Calculated properties

gas-phase reaction Cu(NH2) → Cu + NH2 by PBE0-D3(BJ) -> Cu-N bond length to the leaving ligand in the reactant 1.804 angstrom, total Wiberg-Mayer bond order to the leaving ligand 0.86, relaxed force constant of the breaking bond 263 N/m, Σq_Bader over the atoms of the leaving ligand, reactant state -0.42 e, vertical electronic dissociation energy (unrelaxed fragments) 248 kJ mol⁻¹